DFT results

Task: estimate the r2SCAN+rVV10 result for SrPd3Bi3 intermetallic in P63/m.
Answer: interband imaginary permittivity ε″ at 3 eV 9.6 and interband imaginary permittivity ε″ at 5 eV 6.6

Q: What does r2SCAN give for Pd2In intermetallic in C2/m?
A: The Vzz(In) is 5.62 ×10²¹ V/m², the EFG asymmetry parameter η at the In site is 0.42, the magnitude of the In quadrupole coupling constant is 105 MHz and the max. NQR freq. (In) is 17.3 MHz.

Task: estimate the r2SCAN result for Ti6In2Ge (titanium indium germanide) in P-62m.
Answer: highest spin moment in any atom-centred sphere 1.17 Bohr magnetons

Q: What does r2SCAN+U give for BaCr4Sb2O12 in I4/m?
A: The net spin moment is 0.00 μ_B/atom.

Task: estimate the r2SCAN result for the 119Sn Mössbauer spectrum of Y2Pt4AlSn3 in P-4m2.
Answer: mean isomer shift δ with respect to CaSnO3 or SnO2 1.43 mm/s

Task: estimate the r2SCAN result for PrPdSi (praseodymium palladium silicide) in P21/c.
Answer: B0 102 GPa

Q: What does r2SCAN give for Y2Rh4ZnGe3 (yttrium rhodium zinc germanide) in P-4m2?
A: The unscreened free-carrier plasma energy ħω_p is 3.97 eV, the smallest principal Drude plasma energy ħω_p is 3.10 eV, the first (lowest) plasmon energy is 15.24 eV, the −ε1/ε2 at 633 nm is 0.11, the total solar absorptance of an opaque surface is 41 % and the luminous transmittance T_lum for a 10 nm thin film is 28 %.

Task: estimate the r2SCAN+rVV10 result for Ti2SeS3 in R-3m.
Answer: volume per atom 20.6 Å³/atom

Task: estimate the r2SCAN result for Ca3Au2Al9 intermetallic in Immm.
Answer: density of states at the Fermi level 0.34 per eV per atom

Q: What does r2SCAN give for BaPd2Ge3 (barium palladium germanide) in Cmcm?
A: The reflectivity for light of wavelength 450 nm is 46 %, the reflectivity for light of wavelength 550 nm is 52 %, the reflectivity for light of wavelength 633 nm is 55 % and the reflectivity for light of wavelength 650 nm is 56 %.

Q: What does r2SCAN give for InGa8 in I4/mmm?
A: The Drude plasma frequency is 10.61 eV, the √⟨v_F²⟩ is 15.3 ×10⁵ m/s, the ρ0λ product is 6.97 ×10⁻¹⁶ Ω m², the min. plasma freq. is 10.23 eV, the largest principal plasma frequency is 11.33 eV and the ρλ along the most favorable axis is 6.15 ×10⁻¹⁶ Ω m².

Task: estimate the r2SCAN result for Ti4BN2 in Cmcm.
Answer: Re(ε) at 633 nm 0.52 and imaginary part of the relative permittivity at 633 nm 16

Task: estimate the r2SCAN result for NaBaRh4P4 in Cmmm.
Answer: Bader volume averaged over Na sites 10.5 Å³, Bader volume averaged over Ba sites 25.9 Å³, Bader volume averaged over Rh sites 17.2 Å³ and Bader volume averaged over P sites 21.6 Å³

Q: What does HSE06 give for Ba2YCu2CoO7 in Pmmm?
A: The maximum absolute site-projected moment within Co spheres is 1.71 Bohr magnetons and the maximum absolute site-projected moment within Cu spheres is 0.67 Bohr magnetons.

Task: estimate the r2SCAN+rVV10 result for FrKTe2 (francium potassium telluride) in P-62m.
Answer: enthalpy of formation -0.96 eV atom⁻¹

Task: estimate the r2SCAN result for Ti6AuAl5 intermetallic in P2/m.
Answer: ⟨q_Bader⟩(Ti) 0.89 e, ⟨q_Bader⟩(Au) -2.49 e and ⟨q_Bader⟩(Al) -0.57 e

Task: estimate the HSE06 result for TlZnRuF6 (thallium zinc ruthenium fluoride) in Imma.
Answer: theoretical band gap 2.59 eV

Q: What does r2SCAN shifted to the HSE06 gap give for BaBe2(BO3)2 in Fddd?
A: The na(589 nm) is 1.64, the nb(589 nm) is 1.69 and the c-axis refractive index at 589 nm is 1.69.

Q: What does r2SCAN+rVV10 give for K2ReI6 in P21/c?
A: The effective mass of electrons along the crystallographic b axis is 0.98 m0 and the electron effective mass along [100] is 1.1 m0.

Q: What does r2SCAN give for FrAuSn2 in Cmcm?
A: The L* value is 73, the CIELAB a* is 2, the yellowness (b*) is 0.00 and the C* value in CIELAB color space is 2.

Task: estimate the r2SCAN result for Ba4CaAl5Sn intermetallic in P-6m2.
Answer: Vzz(Ca) -0.86 ×10²¹ V/m², EFG asymmetry parameter η at the Ca site 0.00, magnitude of the Ca quadrupole coupling constant 0.851 MHz, max. NQR freq. (Ca) 0.182 MHz, Vzz(Sn) -3.77 ×10²¹ V/m² and EFG asymmetry parameter η at the Sn site 0.00

Q: What does r2SCAN give for Zn3InGaO6 (zinc indium gallium oxide) in Cm?
A: The nearest-neighbour Ga–O distance is 1.81 Å, the nearest-neighbour Zn–O distance is 1.93 Å and the nearest-neighbour In–O distance is 2.17 Å.

Q: What does r2SCAN shifted to the HSE06 gap give for Cs3Sr2PaO6 (cesium strontium protactinium oxide) in C2/m?
A: The n∞ is 1.86, the ε∞ is 3.47, the real refractive index (589 nm) is 1.90, the static electronic birefringence is 0.022, the birefringence at 589 nm is 0.022 and the V-number is 37.

Task: estimate the r2SCAN result for Li2Mn2As2H in I4/mmm.
Answer: interband imaginary permittivity ε″ at 0.5 eV 11, interband imaginary permittivity ε″ at 0.75 eV 8.6, interband imaginary permittivity ε″ at 1 eV 10, interband imaginary permittivity ε″ at 1.25 eV 13, interband imaginary permittivity ε″ at 1.5 eV 11 and interband imaginary permittivity ε″ at 2 eV 7.2

Q: What does r2SCAN give for La3YIn in Cmcm?
A: The ⟨q_Bader⟩(La) is 0.35 e, the ⟨q_Bader⟩(Y) is 0.75 e and the ⟨q_Bader⟩(In) is -1.80 e.

Q: What does r2SCAN+rVV10 give for La3SbN in P63/mmc?
A: The nearest-neighbour La–N distance is 2.51 Å and the nearest-neighbour La–Sb distance is 3.53 Å.

Q: What does r2SCAN give for Y2Rh3Au intermetallic in R-3m?
A: The L* value is 83, the CIELAB a* is -3, the yellowness (b*) is 3 and the C* value in CIELAB color space is 4.

Q: What does r2SCAN give for ScMgRh2 intermetallic in P4/mmm?
A: The Re(ε) at 633 nm is -6.2 and the imaginary part of the relative permittivity at 633 nm is 14.

Q: What does r2SCAN+rVV10 give for C16H10CrO6S in P21/m?
A: The Vzz(Cr) is 1.28 ×10²¹ V/m², the EFG asymmetry parameter η at the Cr site is 0.94, the magnitude of the Cr quadrupole coupling constant is 4.66 MHz, the max. NQR freq. (Cr) is 2.65 MHz, the Vzz(S) is 17.6 ×10²¹ V/m² and the EFG asymmetry parameter η at the S site is 0.80.

Q: What does r2SCAN give for Na2NpSnS4 (sodium neptunium tin sulfide) in P2/m?
A: The ⟨q_Bader⟩(Na) is 0.87 e, the ⟨q_Bader⟩(Np) is 2.01 e, the ⟨q_Bader⟩(Sn) is 1.11 e and the ⟨q_Bader⟩(S) is -1.21 e.

Task: estimate the r2SCAN result for Rb2CoH5 in P4/mmm.
Answer: electron effective mass along c 0.28 m0

Q: What does HSE06 give for ScPd5Sb (scandium palladium antimonide) in P4/mmm?
A: The theoretical band gap is 0.00 eV.